## amorphous In-Ga mixed oxide with a molar In-to-Ga ratio of 3:1, O atom (bonded to 3 In and 1 Ga; to 2 In and 1 Ga without the defect; 3.86 Å from the defect) at interstitial H (charge -1; as a hydroxyl; nearest metals Ga at 2.5 Å, In at 2.6 Å, In at 2.9 Å, Ga at 3.0 Å and In at 3.1 Å)
r²SCAN results
remark: such values missed their lab check; a learned potential made the glass; metals trap two of the electrons, and in HSE06 such forms are almost never as stable as charge +1; the sign means little, as η is near 1
C_Q (e²qQ/h) of ¹⁷O: -3.45 MHz
quadrupolar asymmetry: 0.94

## amorphous In-Ga oxide (In:Ga = 1:2), O atom (bonded to 3 Ga at 1.85 to 1.94 Å), defect-free, quenched sample 1
LAK on r2SCAN geometries results
remark: such values missed their lab check; a learned potential made the glass
C_Q (e²qQ/h) of ¹⁷O: 6.11 MHz

## amorphous In-Ga-Zn oxide (In:Ga:Zn = 4:2:3), O atom (bonded to 3 In and 1 Zn; 3.56 Å from the defect) at an O vacancy holding one H (charge -1; as H on metal; the missing O was bonded to 1 In, 1 Ga and 1 Zn; nearest metals Zn at 1.8 Å, In at 1.8 Å, In at 2.8 Å, In at 2.9 Å and Ga at 3.1 Å)
r²SCAN results
remark: such values missed their lab check; a learned potential made the glass; metals trap two of the electrons, and in HSE06 such forms are almost never as stable as charge +1
C_Q (e²qQ/h) of ¹⁷O: -2.94 MHz
quadrupolar asymmetry: 0.38

## amorphous In-Zn oxide (In:Zn = 1:1), O atom (of a hydroxyl; neighbours Zn at 1.98 Å (which has 5 O), In at 2.24 Å (5 O); H at 0.999 Å; 1.0 Å from the defect) at interstitial H (charge -1; as a hydroxyl; nearest metals Zn at 2.4 Å, Zn at 2.4 Å, Zn at 2.5 Å, In at 2.7 Å and In at 3.0 Å)
r²SCAN results
remark: such values missed their lab check; a learned potential made the glass; it may ionize in a larger cell; metals trap two of the electrons, and in HSE06 such forms are almost never as stable as charge +1; the sign means little, as η is near 1
C_Q (e²qQ/h) of ¹⁷O: 3.33 MHz
quadrupolar asymmetry: 0.89

## a-InGaZnO4 obtained at a quenching rate of 3 K ps⁻¹, O atom (bonded to 2 In and 2 Zn at 1.86 to 2.22 Å), defect-free, quenched sample 2
r²SCAN results
remark: such values missed their lab check; a learned potential made the glass
C_Q (e²qQ/h) of ¹⁷O: -2.40 MHz
quadrupolar asymmetry: 0.70

## amorphous In-Ga mixed oxide with a molar In-to-Ga ratio of 1:5, O atom (neighbours Ga at 1.87 Å (which has 5 O), Ga at 1.88 Å (4 O), Ga at 1.96 Å (4 O); 2.87 Å from the defect) at an O vacancy (charge +2; the missing O was bonded to 2 In and 2 Ga; nearest metals Ga at 2.0 Å, In at 2.4 Å, In at 3.0 Å, Ga at 3.1 Å and In at 3.3 Å)
LAK on r2SCAN geometries results
remark: such values missed their lab check; a learned potential made the glass; includes a lasting rearrangement of the glass
C_Q (e²qQ/h) of ¹⁷O: 5.42 MHz
quadrupolar asymmetry: 0.65

## amorphous Ga-Zn oxide (Ga:Zn = 5:1), O atom (bonded to 3 Ga; 3.52 Å from the defect) at interstitial H (charge -1; as a hydroxyl; nearest metals Ga at 2.3 Å, Zn at 2.8 Å, Ga at 3.0 Å, Ga at 3.1 Å and Ga at 3.1 Å)
HSE06 on r2SCAN geometries results
remark: such values missed their lab check; a learned potential made the glass; metals trap two of the electrons, and in HSE06 such forms are almost never as stable as charge +1
C_Q (e²qQ/h) of ¹⁷O: 6.34 MHz

## non-crystalline In–Ga–Zn oxide with [In]:[Ga]:[Zn] = 1:1:4, O atom (bonded to 1 In and 3 Zn; 3.06 Å from the defect) at an O vacancy holding one H (charge -1; as H on metal; the missing O was bonded to 4 Zn; nearest metals Zn at 1.5 Å, Zn at 1.7 Å, In at 2.1 Å, Zn at 2.7 Å and Zn at 3.3 Å)
HSE06 on r2SCAN geometries results
remark: such values missed their lab check; a learned potential made the glass; it may ionize in a larger cell; metals trap two of the electrons, and in HSE06 such forms are almost never as stable as charge +1
C_Q (e²qQ/h) of ¹⁷O: 3.03 MHz

## non-crystalline In–Ga–Zn oxide with [In]:[Ga]:[Zn] = 2:1:1, O atom (bonded to 1 In, 1 Ga and 2 Zn; 2.96 Å from the defect) at interstitial H (charge -1; as H on metal; nearest metals Zn at 1.7 Å, Zn at 1.7 Å, In at 2.5 Å, Ga at 3.0 Å and Zn at 3.2 Å)
HSE06 on r2SCAN geometries results
remark: such values missed their lab check; a learned potential made the glass; usually not the lowest form at this charge
C_Q (e²qQ/h) of ¹⁷O: 3.52 MHz

## non-crystalline In–Ga–Zn oxide with [In]:[Ga]:[Zn] = 10:1:1, O atom (bonded to 2 In and 1 Ga; to 3 In and 1 Ga without the defect; 2.27 Å from the defect) at an O vacancy (charge +2; the missing O was bonded to 2 In and 1 Ga; nearest metals In at 2.0 Å, In at 2.2 Å, Ga at 2.3 Å, In at 3.6 Å and Zn at 3.8 Å)
r²SCAN results
remark: such values missed their lab check; a learned potential made the glass; includes a lasting rearrangement of the glass
C_Q (e²qQ/h) of ¹⁷O: 5.84 MHz
quadrupolar asymmetry: 0.29

## non-crystalline In–Ga–Zn oxide with [In]:[Ga]:[Zn] = 2:1:3, O atom (bonded to 2 In and 2 Zn; 2.83 Å from the defect) at an O vacancy holding one H (charge -1; as H on metal; the missing O was bonded to 1 In, 1 Ga and 2 Zn; nearest metals In at 1.9 Å, Ga at 1.9 Å, Zn at 2.4 Å, Zn at 2.4 Å and Zn at 3.4 Å)
r²SCAN results
remark: such values missed their lab check; a learned potential made the glass; it may ionize in a larger cell; metals trap two of the electrons, and in HSE06 such forms are almost never as stable as charge +1
C_Q (e²qQ/h) of ¹⁷O: 4.61 MHz
quadrupolar asymmetry: 0.52

## amorphous In-Zn mixed oxide with a molar In-to-Zn ratio of 1:2, O atom (bonded to 2 In and 2 Zn; 3.51 Å from the defect) at an O vacancy holding one H (charge +1; as H on metal; the missing O was bonded to 2 In and 2 Zn; nearest metals Zn at 2.0 Å, Zn at 2.1 Å, In at 2.1 Å, In at 2.4 Å and Zn at 3.4 Å)
HSE06 on r2SCAN geometries results
remark: such values missed their lab check; a learned potential made the glass
C_Q (e²qQ/h) of ¹⁷O: 2.30 MHz

## non-crystalline In–Ga–Zn oxide with [In]:[Ga]:[Zn] = 5:1:6, O atom (bonded to 3 In; to 4 In without the defect; 2.69 Å from the defect) at an O vacancy (charge 0; the missing O was bonded to 1 In, 1 Ga and 1 Zn; nearest metals Ga at 1.5 Å, Zn at 1.7 Å, In at 2.4 Å, Zn at 3.2 Å and In at 3.7 Å)
HSE06 on r2SCAN geometries results
remark: such values missed their lab check; a learned potential made the glass
C_Q (e²qQ/h) of ¹⁷O: 5.42 MHz

## non-crystalline In–Ga–Zn oxide with [In]:[Ga]:[Zn] = 5:1:3, O atom (bonded to 1 Ga and 2 Zn; 3.09 Å from the defect) at interstitial H (charge -1; as H on metal; nearest metals In at 1.8 Å, Zn at 1.9 Å, In at 2.7 Å, Zn at 2.8 Å and Zn at 3.6 Å)
HSE06 on r2SCAN geometries results
remark: such values missed their lab check; a learned potential made the glass; usually not the lowest form at this charge
C_Q (e²qQ/h) of ¹⁷O: 5.03 MHz

## amorphous In-Ga mixed oxide with a molar In-to-Ga ratio of 1:1, O atom (bonded to 1 In and 2 Ga at 1.82 to 2.18 Å), defect-free, quenched sample 3
r2SCAN with semicore states results
remark: such values missed their lab check; a learned potential made the glass
C_Q (e²qQ/h) of ¹⁷O: 4.63 MHz

## amorphous In-Zn mixed oxide with a molar In-to-Zn ratio of 5:1, O atom (bonded to 4 In; 3.57 Å from the defect) at interstitial H (charge -1; as H on metal; nearest metals In at 1.9 Å, In at 2.3 Å, Zn at 2.6 Å, Zn at 2.9 Å and In at 3.2 Å)
LAK on r2SCAN geometries results
remark: such values missed their lab check; a learned potential made the glass; usually not the lowest form at this charge
C_Q (e²qQ/h) of ¹⁷O: -2.19 MHz

## amorphous In-Zn mixed oxide with a molar In-to-Zn ratio of 1:3, O atom (bonded to 4 Zn at 1.87 to 2.40 Å), defect-free, quenched sample 2
r²SCAN results
remark: such values missed their lab check; a learned potential made the glass
C_Q (e²qQ/h) of ¹⁷O: 1.76 MHz
quadrupolar asymmetry: 0.50

## amorphous In-Ga-Zn oxide (In:Ga:Zn = 2:2:1), O atom (bonded to 3 Zn at 1.82 to 1.92 Å), defect-free, quenched sample 8
LAK on r2SCAN geometries results
remark: such values missed their lab check; a learned potential made the glass
C_Q (e²qQ/h) of ¹⁷O: 4.68 MHz

## amorphous In-Ga-Zn oxide (In:Ga:Zn = 3:2:1), O atom (bonded to 1 In, 1 Ga and 1 Zn; 2.43 Å from the defect) at an O vacancy holding one H (charge +1; as H on metal; the missing O was bonded to 2 In and 1 Zn; nearest metals In at 1.9 Å, Zn at 2.3 Å, In at 2.6 Å, Ga at 2.9 Å and Ga at 3.3 Å)
LAK on r2SCAN geometries results
remark: such values missed their lab check; a learned potential made the glass; includes a lasting rearrangement of the glass
C_Q (e²qQ/h) of ¹⁷O: 5.32 MHz

## non-crystalline In–Ga–Zn oxide with [In]:[Ga]:[Zn] = 1:3:2, O atom (bonded to 2 In and 2 Ga at 1.86 to 2.19 Å), defect-free, quenched sample 2
HSE06 on r2SCAN geometries results
remark: such values missed their lab check; a learned potential made the glass
C_Q (e²qQ/h) of ¹⁷O: -1.00 MHz

## non-crystalline In–Ga–Zn oxide with [In]:[Ga]:[Zn] = 3:1:2, O atom (neighbours Ga at 1.87 Å (which has 4 O), In at 2.15 Å (5 O), In at 2.17 Å (5 O); 2.83 Å from the defect) at an O vacancy holding one H (charge +1; as H on metal; the missing O was bonded to 1 In, 1 Ga and 2 Zn; nearest metals Zn at 2.0 Å, Zn at 2.0 Å, In at 2.5 Å, Ga at 2.9 Å and Ga at 3.2 Å)
r²SCAN results
remark: such values missed their lab check; a learned potential made the glass
C_Q (e²qQ/h) of ¹⁷O: 4.12 MHz
quadrupolar asymmetry: 0.43

## amorphous Ga-Zn oxide (Ga:Zn = 1:5), O atom (bonded to 1 Ga and 2 Zn; 3.13 Å from the defect) at an O vacancy (charge +2; the missing O was bonded to 1 Ga and 2 Zn; nearest metals Zn at 2.3 Å, Zn at 2.6 Å, Zn at 2.7 Å, Zn at 2.7 Å and Ga at 3.1 Å)
LAK on r2SCAN geometries results
remark: such values missed their lab check; a learned potential made the glass; includes a lasting rearrangement of the glass
C_Q (e²qQ/h) of ¹⁷O: 4.40 MHz

## amorphous In-Ga mixed oxide with a molar In-to-Ga ratio of 2:1, O atom (bonded to 2 In and 2 Ga; 3.62 Å from the defect) at interstitial H (charge -1; as a hydroxyl; nearest metals In at 2.4 Å, In at 2.6 Å, In at 2.7 Å, In at 2.8 Å and Ga at 3.1 Å)
r²SCAN results
remark: such values missed their lab check; a learned potential made the glass; metals trap two of the electrons, and in HSE06 such forms are almost never as stable as charge +1
C_Q (e²qQ/h) of ¹⁷O: -2.22 MHz
quadrupolar asymmetry: 0.83

## amorphous In-Zn mixed oxide with a molar In-to-Zn ratio of 1:5, O atom (bonded to 1 In and 3 Zn; to 1 In and 4 Zn without the defect; 1.92 Å from the defect) at an O vacancy (charge +2; the missing O was bonded to 4 Zn; nearest metals Zn at 1.9 Å, Zn at 2.0 Å, Zn at 2.1 Å, Zn at 2.5 Å and Zn at 2.9 Å)
HSE06 on r2SCAN geometries results
remark: such values missed their lab check; a learned potential made the glass; the sign means little, as η is near 1
C_Q (e²qQ/h) of ¹⁷O: -1.71 MHz